Q: What does r2SCAN give for ScUS3 [Cmcm] (T = 600 K)?
A: The a-axis κph within one 100 nm crystallite is 2.4 W/(m·K), the phonon thermal conductivity in the b direction inside one 100 nm grain is 0.84 W/(m·K) and the lattice thermal conductivity along the c axis within a single 100 nm grain is 1.7 W/(m·K).